Cd3In2GeO8 (space group Cm), neutral Cd-on-In antisite (6-fold site), 28-atom cell, from the pure elements by hybrid DFT (HSE06) (remark: doubtful: it includes the strain energy of another functional's geometry) → E_form 3.54 eV
Ga3Pt2Rh10La6As9 (space group P2), far pair by r2SCAN+D3(BJ)-ATM → electronic density of states near the Fermi level (within about 0.4 eV) 0.627 states/eV per atom
alpha-PbO2-type SnO2 (space group Pbcn), (110) surface, 3.7 Å film by BEEF-vdW → electron affinity 6.06 eV; vs experimental value: SnO2 (P42/mnm): electron affinity 4.8 eV
Pd9AuSn2 (space group P4/mmm), neutral Pd vacancy (site 4 of 4), 24-atom cell, from the pure elements by hybrid DFT (HSE06) (remark: doubtful: it includes the strain energy of another functional's geometry) → E_form 1.13 eV
Pd5Sn7 (space group I4mm) by DFT (r2SCAN) → unit-cell edge length a 8.727 angstrom, unit-cell parameter c 6.648 angstrom
Al9CoRuMo (space group R3), iron-on-cobalt substitution (Fe_Co), 1 in 4 by DFT (r2SCAN) (remark: doubtful: the cells may differ in a second way, such as a distortion that only some of them made, so their differences needn't come from the stated change) → substitution energy E_sub 0.08 eV
Ga4Pd3IrY2 (space group P-4m2), platinum-on-iridium substitution (Pt_Ir), 1 in 4 by r2SCAN+SOC → electronic density of states near the Fermi level (within about 0.4 eV) 0.511 states/eV per atom
TiV2C2 (space group R-3m) by DFT (r2SCAN) → cell volume per atom 10.6 A^3/atom
TaSrNO2 (space group I4cm), barium-on-strontium substitution (Ba_Sr), 1 in 8 by hybrid DFT (HSE06) (remark: doubtful: it includes the strain energy of another functional's geometry) → substitution energy E_sub 0.29 eV
Co3SrBaO5 (space group Imm2) by DFT (PBEsol) → mass per unit volume 6.367 g/cm3, ⟨d_NN⟩ 2.056 angstrom, unit-cell edge length a 3.591 angstrom, unit-cell edge length b 3.961 angstrom, unit-cell parameter c 17.67 angstrom, mean Sr–neighbor distance (8 nearest neighbors) 2.679 angstrom
PdCs2SeTe (space group Cm) by DFT (PBEsol) → calculated widest band gap in the vicinity of the Fermi level 0.796 eV, calculated energy gap between occupied and unoccupied states 0.796 eV
Mg2LaSnGe (space group I4mm), (100) surface, 8.8 Å film by DFT (LDA) → electronic density of states near the Fermi level (within about 0.2 eV) 0.605 states/eV per atom